Within r2SCAN, for the best-conducting or the mean polarisation, 3R-TaS2 (R3m) is found to have a threshold energy for interband transitions to give ε″ = 1 (most conductive or averaged polarisation) of 1.93 eV and an energy ħω_pl of the lowest plasma resonance (highest-conductivity or mean polarisation) of 1.17 eV.